| compound | symmetry | method | formation energy from the elements [eV atom⁻¹] |
|---|---|---|---|
| monoclinic zirconium platinum palladium germanide (ZrPtPd<sub>2</sub>Ge<sub>2</sub>) | No. 10 | PBE | -0.5 |